Computed values

| Crystal | Space group | Theory | Result |
|---|---|---|---|
| Li4NiV3(PO4)4 | #6 | r2SCAN+U | energy of formation -2.47 eV per atom |
| Sc8AsP3Se4 | #166 | DFT-r2SCAN | reflectance (450 nm) 32 %; reflectance (550 nm) 28 %; reflectance (633 nm) 26 %; reflectance (650 nm) 25 % |
| VCoRhZn | #99 | DFT-r2SCAN | energy of formation -0.31 eV per atom |
| V5Mn6Ge | #65 | DFT-r2SCAN | resistivity times mean free path along worst axis 21.9 ×10⁻¹⁶ Ω m²; spin polarisation of current 94 % |